Crystal, Space group, Case, Method, Remark, Formation energy [eV per atom]
NiAg3, "P-6m2, #187", -, revPBE, doubtful: it includes the strain energy of another functional's geometry, 0.24
W2Ag, "P-3m1, #164", -, DFT (PBEsol), -, 0.54
MoRu2Al, "Fm-3m, #225", -, DFT (PBE), -, -0.32
HfTaC2, "P4/mmm, #123", 1/1 superlattice, DFT (r2SCAN), -, -0.96